First-principles data

## trigonal YInSe3 in P3m1, Sb-for-Se substitution (next to 1 In), sublattice concentration 1/27
rVV10 results
net spin moment of the cell: 1 μB
largest spin moment on one atom: 0.285 μB

## SnPS3 in P21/c, Se substituting for P, 1 in 8
HISS results
net spin moment of the cell: 1 μB
largest spin moment on one atom: 0.546 μB

## triclinic MgBi4O8 in P-1, F-for-O substitution (next to 3 Bi), sublattice concentration 1/16
DFT (r2SCAN) results
net spin moment of the cell: 1 μB
largest spin moment on one atom: 0.191 μB

## monoclinic NaP2SbS6 in P2_1, Ge-for-P substitution (site 1 of 2), sublattice concentration 1/8
DFT (r2SCAN) results
net spin moment of the cell: 1 μB
largest spin moment on one atom: 0.120 μB

## tetragonal Cs2NiCl5 in I4mm, neutral Cs vacancy, 32-atom simulation cell
Hartree-Fock results
net spin moment of the cell: 3 μB
largest spin moment on one atom: 1.815 μB

## sulvanite-type Cu3VTe4 in P-43m, Zn-for-Cu substitution, sublattice concentration 1/12
DFT-PBEsol results
net spin moment of the cell: 1 μB
largest spin moment on one atom: 0.616 μB

## half-Heusler TiPtGe in F-43m, Bi-for-Pt substitution, 12.5% Bi substitution
DFT-PBEsol results
remark: doubtful: the moment doesn't fit the electron count, so bands are partly filled on this k-mesh
net spin moment of the cell: 2.837 μB
largest spin moment on one atom: 0.422 μB

## rhombohedral BaSrBiAt in R3m, neutral Sr vacancy, 28-atom simulation cell
r2SCAN+D3(BJ) results
net spin moment of the cell: 2 μB
largest spin moment on one atom: 0.356 μB

## monoclinic ScIn6AlN8 in C2/m, Cd-for-In substitution (site 2 of 3), sublattice concentration 1/12
r2SCAN+rVV10 results
remark: doubtful
net spin moment of the cell: 0.487 μB
largest spin moment on one atom: 0.081 μB

## K2NiF4-type Ca2SiO4 in I4/mmm, Ta-for-Ca substitution, sublattice concentration 1/10
r2SCAN+D3(BJ) results
net spin moment of the cell: 3 μB
largest spin moment on one atom: 1.423 μB

## cubic Rb2LiInF6 in Fm-3m, neutral Rb vacancy, 40-atom simulation cell
DFT (r2SCAN) results
net spin moment of the cell: 1 μB
largest spin moment on one atom: 0.047 μB

## monoclinic In3Al4As5Sb2 in Cm, Pb-for-In substitution (site 2 of 3), sublattice concentration 1/9
HSE12s results
remark: doubtful
net spin moment of the cell: 0.500 μB
largest spin moment on one atom: 0.066 μB